DFT results

Compound & Symmetry & Case & Theory & Remark & Result \\
\hline
MnGa2Te3S & P1 & - & r2SCAN+rVV10 and PBEsol+U & signs depend on the cell's orientation & piezoelectric strain coefficient (d11) 1.5 pC/N; piezoelectric strain coefficient (d12) -0.7 pC/N; piezoelectric strain coefficient (d13) 0.2 pC/N; piezoelectric strain coefficient (d14) 1.1 pC/N; piezoelectric strain coefficient (d15) 1.9 pC/N; piezoelectric strain coefficient (d16) -1.0 pC/N \\
BaAuAl2 & Cmcm & - & DFT-r2SCAN & - & root mean square Fermi speed 0.62 ×10⁶ m/s; coupling weighted logarithmic mean phonon energy 14 meV; coupling weighted root mean square phonon energy 19 meV; lambda times mean square phonon energy 150 meV²; phonon energy below which half of lambda lies 17 meV; highest phonon energy 41 meV \\
Te3SeO8 & P-1 & - & r2SCAN+rVV10 and r2SCAN & - & electron Frohlich coupling 3.15; electron polaron binding 187 meV; electron polaron mass 3.4 m_e; hole Frohlich coupling 3.92; hole polaron binding 238 meV; hole polaron mass 6.6 m_e \\
Sr3AlAs3 & Cmce & Al 2p3/2 level & DFT-HSE06 & - & binding energy from the valence band top 72.77 eV \\
barium calcium tungstate (Ba2CaWO6) & I4/m & temp. 300 K & DFT-r2SCAN & - & cubic forces at classical thermal displacements percent of harmonic 15; four phonon percent of heat carrying phonons scattering 27; tunnelling percent of conductivity 23 \\
alpha-sodium aluminum hexahydride & - & - & DFT-r2SCAN & - & electronic permittivity 3.08; ionic permittivity 6.03; refractive index 1.75; birefringence 0.004; reflectance below the gap 0.075; electronic polarisability 10.9 Å³ per formula unit \\
Lu2CdSe4 & Fd-3m & - & r2SCAN+rVV10 & - & highest phonon frequency 223 cm-1; highest longitudinal phonon frequency at gamma 223 cm-1; mean phonon frequency 126 cm-1; Debye temperature of the mean phonon frequency 242 K; widest phonon gap 18 cm-1; zero point energy 23.5 meV/atom \\
Bi3(TeO6)(BO3) & P63 & temp. 600 K & DFT-r2SCAN & - & frequency below which heat is carried in 100 nm grains (50%) 40 cm-1; frequency below which heat is carried in 100 nm grains (90%) 214 cm-1 \\